Q: What does LAK on r2SCAN geometries give for an H atom (of a hydroxyl; nearest O at 0.977 and 1.98 Å; its O has Zn at 2.00 Å (which has 4 O), In at 2.16 Å (5 O), In at 2.60 Å (6 O)) at interstitial H (charge +1; as a hydroxyl; nearest metals Zn at 2.3 Å, In at 2.5 Å, Zn at 2.8 Å, In at 2.9 Å and Zn at 3.1 Å) in a-InGaZnO4 model prepared by cooling at 270 K/ps (remark: such values missed their lab check, which had only other elements; a learned potential made the glass)?
A: The NQCC C_Q for ²H is 0.262 MHz and the ηQ is 0.06.

Task: estimate the GGA-PBEsol result for the band of the bend of CH bonded to two C and Hf (mixed with the C-C stretch of CH bonded to two C and Hf; O-C stretch of CH3 bonded to O; the 2nd highest in wavenumber of 5 such; 6 modes per cell) at the reacting site after the step O-H* + Hf(MeCp)2Me(OMe) → O-Hf(MeCp)2(OMe)* + CH4 on hydroxylated α-cristobalite SiO2(101) (single silanols, 4.9 OH/nm²) (1.6 nm² per periodic cell) (remark: not checked against measurements; the product may have lower forms).
Answer: integrated IR absorption intensity per cell, polarised along the surface normal 63 km/mol